DFT results

RPBE//r2SCAN+rVV10 gives the etch step (*O)3Si(OH) + HF(g) + HF(g) → (*O)2SiF(OH) + *OH + HF(g) (HF breaking the Si-O back bond, with a second HF as the proton's relay) on amorphous SiO2 with 4.1 OH per nm² (at a site where one Si atom starts bonded to O at 1.59, O at 1.61, O at 1.64, O at 1.65 Å, 1.45 nm² cell) (remark: not checked against measurements; one patch of a glass that a learned potential made; one site of one small amorphous model; the surface is metastable, as it has a lower form) an initial-state coadsorption energy E_coads for both molecules (negative values indicate binding) of -0.82 eV.